Rb2Bi2O5 [P4/mmm] by DFT-r2SCAN → lowest of the three principal plasma energies 0.65 eV, solar absorption efficiency of a flat surface 57 %, −ε1/ε2 at 633 nm 0.00, R at 633 nm 40 %, visible light transmittance of a film 10 nm thick 88 %, polarization-dependent reflectance difference (633 nm) 40 points
WOBr2 [C2/m] by r2SCAN+rVV10 → lowest of the three principal plasma energies 0.53 eV, solar absorption efficiency of a flat surface 61 %, −ε1/ε2 at 633 nm 0.00, R at 633 nm 37 %
Na4Bi2Te [C2/m], wavelength: 633, thickness: 10 by DFT-r2SCAN → lowest of the three principal plasma energies 0.41 eV, R at 633 nm 45 %, −ε1/ε2 at 633 nm 0.11, L* 71, CIELAB a* -1, b* color value (+ yellow, − blue) 12
SrTl4 [I4/m], wavelength: 800, thickness: 10 by DFT-PBEsol → lowest of the three principal plasma energies 5.27 eV, R at 800 nm 73 %, −ε1/ε2 at 800 nm 0.54, L* 88, CIELAB a* -2, b* color value (+ yellow, − blue) -4
SrPd3B2 [P6/mmm], wavelength: 532, thickness: 10 by DFT-PBEsol → lowest of the three principal plasma energies 3.13 eV, R at 532 nm 56 %, −ε1/ε2 at 532 nm 0.46, L* 80, CIELAB a* -3, b* color value (+ yellow, − blue) 9
KSrBiIBr [P4/nmm] by DFT-r2SCAN → lowest of the three principal plasma energies 0.00 eV, solar absorption efficiency of a flat surface 50 %, −ε1/ε2 at 1064 nm 6.52, R at 1064 nm 68 %, polarization-dependent reflectance difference (1064 nm) 77 points
YCBr [C2/m] by r2SCAN+rVV10 → lowest of the three principal plasma energies 0.34 eV, solar absorption efficiency of a flat surface 54 %, −ε1/ε2 at 633 nm 0.00, R at 633 nm 35 %, visible light transmittance of a film 10 nm thick 93 %, polarization-dependent reflectance difference (633 nm) 82 points
2H-TaS2 [P63/mmc] by DFT-r2SCAN → lowest of the three principal plasma energies 1.27 eV, solar absorption efficiency of a flat surface 69 %, −ε1/ε2 at 633 nm 0.00, R at 633 nm 22 %, visible light transmittance of a film 10 nm thick 72 %
IrO3 (iridium trioxide) [Cmcm] by DFT-r2SCAN → lowest of the three principal plasma energies 0.60 eV, solar absorption efficiency of a flat surface 51 %, −ε1/ε2 at 633 nm 0.00, R at 633 nm 42 %, visible light transmittance of a film 10 nm thick 44 %
Cu2SnTe3 [Pm], wavelength: 633, thickness: 10 by DFT-r2SCAN → lowest of the three principal plasma energies 1.58 eV
MgPdSn [F-43m], wavelength: 633, thickness: 10 by DFT-PBEsol → lowest of the three principal plasma energies 7.45 eV, median-to-maximum ratio of the plasma frequencies along the three principal axes 1, energy width ΔE of the transparent range above the lowest plasmon resonance 0.00 eV, R at 633 nm 87 %, −ε1/ε2 at 633 nm 4.00, L* 88
AgAl2 [I4/mmm], wavelength: 633, thickness: 10 by DFT-PBEsol → lowest of the three principal plasma energies 9.24 eV, median-to-maximum ratio of the plasma frequencies along the three principal axes 1, R at 633 nm 75 %, −ε1/ε2 at 633 nm 0.96, L* 92, CIELAB a* -2
BaAgO2 [P4/mmm], wavelength: 633, thickness: 200 by DFT-PBEsol → lowest of the three principal plasma energies 0.45 eV, median-to-maximum ratio of the plasma frequencies along the three principal axes 1, energy width ΔE of the transparent range above the lowest plasmon resonance 0.00 eV, R at 633 nm 36 %, −ε1/ε2 at 633 nm 0.00, L* 54
PdBr2F [Immm] by DFT-r2SCAN → lowest of the three principal plasma energies 1.85 eV, solar absorption efficiency of a flat surface 50 %, −ε1/ε2 at 1550 nm 1.94, R at 1550 nm 45 %, polarization-dependent reflectance difference (1550 nm) 74 points
Pd2Si [P-62m], wavelength: 633, thickness: 10 by DFT-r2SCAN → lowest of the three principal plasma energies 4.22 eV, R at 633 nm 51 %, −ε1/ε2 at 633 nm 0.00, L* 77, CIELAB a* 0.00, b* color value (+ yellow, − blue) -5
Ni3S8 [R-3], wavelength: 633, thickness: 200 by DFT-r2SCAN → lowest of the three principal plasma energies 2.62 eV, median-to-maximum ratio of the plasma frequencies along the three principal axes 0.98, R at 633 nm 37 %, −ε1/ε2 at 633 nm 0.00, L* 65, CIELAB a* 2